Simulation summary

Q: What does r2SCAN give for cubic gallium antimonide (F-43m, #216) (under (111)[-1-12] shear, all other stress components relaxed)?
A: The strain normal to the plane (at 1.4% shear strain) is 0.0 %, the strain normal to the plane (at 3.5% shear strain) is 0.0 %, the strain normal to the plane (at 7% shear strain) is 0.2 %, the strain normal to the plane (at 10.5% shear strain) is 0.4 %, the strain normal to the plane (at 14% shear strain) is 0.8 % and the strain normal to the plane (at 17.5% shear strain) is 1.2 %.